Calculated properties

orthorhombic CsAuSe (cesium gold selenide) (Cmcm) by GGA-PBE → distance from Se to its farthest first-shell neighbor 2.453 angstrom
marcasite-type CuSe$_{2}$, -0.8% (001) biaxial strain by GGA-PBEsol → distance from Se to its farthest first-shell neighbor 2.524 angstrom, out-of-plane strain normal to (001) 0.950 %